Calculated properties

Formula	Space group	Functional	Remark	Highest-frequency Γ mode without LO–TO splitting [cm^-1]
La3CdO	Pm-3m	MACE-MPA-0 (machine-learned potential)	without LO-TO splitting	214
GdAgOTe	P4/nmm	r2SCAN meta-GGA	without LO-TO splitting	446
HgLiRbSe2	I-4m2, No. 119	GGA-PBEsol	without LO-TO splitting	287
CaSrNI	R-3m, No. 166	PET-OMat-S (machine-learned potential)	without LO-TO splitting	421